Simulation summary

r²SCAN run on Y₃Sc₃IrTe₂ (P-62m) finished: volume per atom = 25 Å3/atom
r²SCAN run on Y2Mg2Ni15 (R-3m) finished: volume per atom = 13 Å3/atom
r²SCAN run on ZrV₄Mn₅ (P4/mmm) finished: volume per atom = 14 Å3/atom
r²SCAN run on Zr₃CoNiAuAl₃ (P-6) finished: volume per atom = 17 Å3/atom